[r2SCAN] Hf2Ti2NbN5 (R3m), neutral Ti vacancy (site 2 of 2), 40-atom cell: average outward breathing displacement of the defect's nearest neighbours = 0.068 angstrom, largest displacement magnitude among host-lattice atoms = 0.155 angstrom
[PBE+U] TiZrBa2O6 (Fm-3m, cubic), neutral Ti vacancy, 40-atom supercell (remark: doubtful: the moment doesn't fit the electron count, so bands are partly filled on this k-mesh): total magnetic moment per cell = 3.33 Bohr magnetons, highest spin moment of any atom = 0.450 Bohr magnetons
[PET-MAD-S 1.6 (machine-learned potential)] Pt6ZrCaB (P4mm, tetragonal), neutral B vacancy, 36-atom cell, chemical potentials of the pure elements: E_form = 1.3 eV
[PBE] Co2Mn (0001) surface (P-3m1, trigonal), d_slab = 5.9 Å (remark: doubtful): near-Fermi-level density of states (DOS, window half-width ≈ 0.2 eV) = 1.633 states/eV per atom